With PBEsol+DMFT, we obtain for tetragonal AuMo2 (space group I4/mmm, no. 139) (at 5 GPa) a largest local d moment surviving at long times in the paramagnet of 0.098 Bohr magnetons, a maximum short-time (τ = 0) d-shell moment of 1.770 Bohr magnetons and a quasiparticle mass enhancement of 1.118.